Simulation summary

the V-Sn compound V5Sn in Cmmm was studied in MACE-MPA-0 (machine-learned potential), where its V/N equals 14.7 A^3/atom.
BaPbTa15O32 (barium lead tantalum oxide) in R3 was studied in r2SCAN meta-GGA, where its V/N equals 12.7 A^3/atom.
LaBiO2Br2 in P4mm was studied in rev-vdW-DF2, where its V/N equals 21.0 A^3/atom.
Al2NP in R3m was studied in r2SCAN meta-GGA, where its V/N equals 15.0 A^3/atom.